First-principles data

formula  symmetry  theory  result
orthorhombic Sc2HfIr  Cmcm  r2SCAN  mean Bader charge (Sc) 1.38 e; mean Bader charge (Hf) 0.12 e; mean Bader charge (Ir) -2.89 e
tetragonal Sc5Fe2Au  I4/mcm  r2SCAN  mean Bader charge (Sc) 1.37 e; mean Bader charge (Fe) -1.99 e; mean Bader charge (Au) -2.89 e